At the DFT-r2SCAN level, PtMg$_{2}$ (space group I4/mcm) shows a Drude plasma frequency of 4.4 eV, a v$_{F}$,rms of 0.73 ×10⁶ m/s, a spin-summed density of states at the Fermi energy of 0.27 per eV per atom, an electron–phonon mass-enhancement parameter λ of 0.20, a λ$_{tr}$ of 0.19 and a phonon energy at which the cumulative transport electron-phonon coupling reaches half its total of 18 meV.

At the DFT-PBEsol level, Cr2TiTe4 (space group C2/m) shows a spin-resolved plasma frequency (majority channel) of 2.0 eV, a majority-spin electronic density of states N_↑(E$_{F}$) of 0.36 per eV per atom, a λ$_{ep}$ for majority-spin carriers of 0.50, a majority-spin transport electron-phonon coupling constant of 0.55, a minority-spin plasma energy of 1.6 eV and a minority-spin electronic density of states N_↓(E$_{F}$) of 0.25 per eV per atom.

At the DFT-r2SCAN level, CuSr$_{2}$O$_{4}$ (space group I4/mmm) shows a Drude plasma frequency of 3.4 eV, a v$_{F}$,rms of 0.61 ×10⁶ m/s, an electron–phonon coupling-weighted log-average phonon energy ħω_log of 41 meV, a coupling-weighted RMS phonon energy of 46 meV, an Eliashberg function moment 2∫ω α²F(ω) dω of 550 meV² and a phonon energy ħω where cumulative λ(ω) reaches λ/2 of 46 meV.

According to DFT-r2SCAN, ZnRu$_{3}$Y$_{4}$ (space group P4/mmm) has a Drude plasma frequency of 4.4 eV, a v$_{F}$,rms of 0.54 ×10⁶ m/s, a spin-summed density of states at the Fermi energy of 0.52 per eV per atom, an electron–phonon mass-enhancement parameter λ of 0.23, a λ$_{tr}$ of 0.23 and a phonon energy at which the cumulative transport electron-phonon coupling reaches half its total of 14 meV.

According to DFT-r2SCAN, Cu$_{9}$Mg$_{2}$La (space group P6$_{3}$/mmc) has a Drude plasma frequency of 3.9 eV, a v$_{F}$,rms of 0.44 ×10⁶ m/s, an electron–phonon coupling-weighted log-average phonon energy ħω_log of 14 meV, a coupling-weighted RMS phonon energy of 17 meV, an Eliashberg function moment 2∫ω α²F(ω) dω of 92 meV² and a phonon energy ħω where cumulative λ(ω) reaches λ/2 of 14 meV.

At the DFT-r2SCAN level, Ga$_{2}$Mg$_{5}$ (space group Ibam) shows a Drude plasma frequency of 5.1 eV, a v$_{F}$,rms of 0.78 ×10⁶ m/s, a spin-summed density of states at the Fermi energy of 0.33 per eV per atom, an electron–phonon mass-enhancement parameter λ of 0.40, a λ$_{tr}$ of 0.38 and a phonon energy at which the cumulative transport electron-phonon coupling reaches half its total of 15 meV.

According to DFT-r2SCAN, In$_{4}$La$_{3}$Ge (space group I4/mcm) has a Drude plasma frequency of 2.2 eV, a v$_{F}$,rms of 0.27 ×10⁶ m/s, a spin-summed density of states at the Fermi energy of 0.73 per eV per atom, an electron–phonon mass-enhancement parameter λ of 0.72, a λ$_{tr}$ of 0.67 and a phonon energy at which the cumulative transport electron-phonon coupling reaches half its total of 9.2 meV.

At the PBEsol + SOC level, 1T-NiTe$_{2}$ shows a plasma frequency along the a axis of 5.1 eV and a c-axis plasma frequency of 4.9 eV.

According to DFT-r2SCAN, Zn$_{4}$Mg$_{8}$La (space group I4/mmm) has a plasma frequency along the a axis of 3.8 eV and a c-axis plasma frequency of 5.8 eV.

According to DFT-r2SCAN, Ca3Cu4Zn4 (space group I-43m) has a Drude plasma frequency of 3.5 eV, a v$_{F}$,rms of 0.53 ×10⁶ m/s, a spin-summed density of states at the Fermi energy of 0.32 per eV per atom, an electron–phonon mass-enhancement parameter λ of 0.24, a λ$_{tr}$ of 0.25 and a phonon energy at which the cumulative transport electron-phonon coupling reaches half its total of 13 meV.

According to DFT-r2SCAN, Zn$_{2}$Pt$_{2}$La (space group I4/mmm) has a plasma frequency along the a axis of 5.3 eV and a c-axis plasma frequency of 5.0 eV.

At the PBEsol + SOC level, Sc3RuPt2Ga3 (space group P-62m) shows a Drude plasma frequency of 2.7 eV, a v$_{F}$,rms of 0.27 ×10⁶ m/s, a spin-summed density of states at the Fermi energy of 0.63 per eV per atom, an electron–phonon mass-enhancement parameter λ of 0.51, a λ$_{tr}$ of 0.52 and a phonon energy at which the cumulative transport electron-phonon coupling reaches half its total of 14 meV.

At the DFT-r2SCAN level, CoErSi$_{2}$ (space group Cmcm) shows a Drude plasma frequency of 4.8 eV, a v$_{F}$,rms of 0.58 ×10⁶ m/s, a spin-summed density of states at the Fermi energy of 0.42 per eV per atom, an electron–phonon mass-enhancement parameter λ of 0.47, a λ$_{tr}$ of 0.47 and a phonon energy at which the cumulative transport electron-phonon coupling reaches half its total of 17 meV.

According to DFT-r2SCAN, Nb2Cr3Al (space group R-3m) has a Drude plasma frequency of 4.3 eV, a v$_{F}$,rms of 0.42 ×10⁶ m/s, an electron–phonon coupling-weighted log-average phonon energy ħω_log of 23 meV, a coupling-weighted RMS phonon energy of 26 meV, an Eliashberg function moment 2∫ω α²F(ω) dω of 210 meV² and a phonon energy ħω where cumulative λ(ω) reaches λ/2 of 24 meV.

At the DFT-PBEsol level, Co$_{4}$FeMn$_{3}$ (space group P4/mmm) shows a spin-resolved plasma frequency (majority channel) of 3.8 eV, a majority-spin electronic density of states N_↑(E$_{F}$) of 0.62 per eV per atom, a λ$_{ep}$ for majority-spin carriers of 0.27, a majority-spin transport electron-phonon coupling constant of 0.28, a minority-spin plasma energy of 1.9 eV and a minority-spin electronic density of states N_↓(E$_{F}$) of 0.093 per eV per atom.

At the DFT-r2SCAN level, Ti$_{4}$SiN$_{2}$ (space group Cmcm) shows a plasma frequency along the a axis of 3.9 eV, a plasma frequency along the b axis of 2.1 eV and a c-axis plasma frequency of 2.9 eV.